Simulation summary

r²SCAN+rVV10 run on hydroxylated MgO(111) surface with 13.1 bridging OH groups per nm², surface O atom (bonded to 6 Mg; 2.3 Å below the surface's top heavy atom; one of 12 alike) finished: interatomic distance between bonded O and Mg atoms = 2.10 Å